Calculated properties

compound; symmetry; case; functional; result
ordered In0.25Ga0.75As0.25Sb0.75; Cm; under 1.5 GPa; TASK; density of states within about 0.2 eV of the Fermi level 0.334 states/eV per atom
Cs2CdZn2O4; C2/m; -; HSE; mean distance from Cs to its 14 nearest neighbours 3.357 Å